{"compound": "ordered Zn₀.₇₅Cd₀.₂₅Sb₂", "space_group": "P1, triclinic", "method": "PBEsol+D3(BJ)", "remark": "doubtful: it includes the strain energy of another functional's geometry", "ΔH_mix relative to ZnSb₂ (Pna21) and CdSb₂ (Pna21) [meV atom⁻¹]": 4.704}